PBEsol run on GaHfPd2(11-21) surface (#194) finished: vacuum work function = 4.43 eV
r2SCAN run on B2 IrSc finished: compression modulus = 181 GPa
r2SCAN+rVV10 run on AlCd2AgSe4 (#121) finished: calculated band-gap energy = 1.28 eV
r2SCAN run on ScGe2 (scandium digermanide) (#63), (021) surface plane finished: E_surf = 1.14 J/m^2
r2SCAN run on Mo5Ti11N15 (#99), neutral nitrogen vacancy, nitrogen-rich environment finished: formation energy E_f = 0.74 eV
r2SCAN run on CdLi6Ge3Te2Se4S4 (#5) finished: calculated band-gap energy = 2.21 eV
r2SCAN+rVV10 run on RuSi (ruthenium monosilicide) (#129) finished: compression modulus = 224 GPa
a learned potential, on a structure that the potential relaxed and DFT didn't run on K3Mo2O9H3 (P-1) finished: MLIP-relaxed volume (no DFT relaxation) = 14.81 A^3/atom, E_f (MLIP energy and geometry, not DFT-relaxed) = -1.884 eV/atom, energy relative to competing phases from a machine-learning potential, on a geometry optimized with the potential but not with DFT = 35 meV per atom
r2SCAN+U run on Zn3V2O8 (P4332) finished: net spin moment = 0.00 μB/atom
RPBE run on In3Y7O2(010) surface (#65) (remark: on (010), next to In and Y) finished: RPBE dissociative adsorption energy of N2 (adjacent fragments) = -2.38 eV
r2SCAN run on Ni2Mg3(021) surface (#11), spin-paired calculation (remark: perhaps lowered by a distortion) finished: E_surf = 1.08 J/m^2
r2SCAN run on ScFrTe2 (#15) finished: compression modulus = 16 GPa
r2SCAN run on AlIr2O6 (Pbcn) finished: ρ_calc = 9.43 g/cc, decomposition energy (negative if stable) = 81 meV per atom, E_coh per atom = 5.37 eV/atom, total DOS at the Fermi energy = 0.42 per eV per atom
r2SCAN run on La2BaO4 (#227) finished: net spin moment = 0.00 μB/atom
r2SCAN run on Ca5Y4Os3O18 (Pc) finished: ρ_calc = 6.11 g/cc, E_coh per atom = 6.20 eV/atom
r2SCAN run on barite-type strontium fluoroberyllate finished: ρ_calc = 3.94 g/cc, decomposition energy (negative if stable) = 12 meV per atom, E_coh per atom = 5.41 eV/atom